DFT results

Crystal	Symmetry	System	Functional	Result
Ba1 Rh2 Sn1	R$\bar{3}$m, No. 166	[0001] axis strained uniaxially by +1.5%	DFT-LDA	near-Fermi-level density of states (DOS, window half-width ≈ 0.2 eV) 0.732 states/eV per atom; mean carrier speed at the Fermi energy 4.143 10⁵ m/s
Ta2 V5	I4/mmm, No. 139	-	r2SCAN meta-GGA	formation enthalpy 0.04 eV/atom
Ir1 Ru1 Se6 Sr1	P312, No. 149	-	DFT-LDA	formation enthalpy -0.50 eV/atom
Cd2 Cs2 O1 Se2	C2/m, No. 12	-	DFT (PBEsol)	total (electronic + ionic) dielectric constant 12.4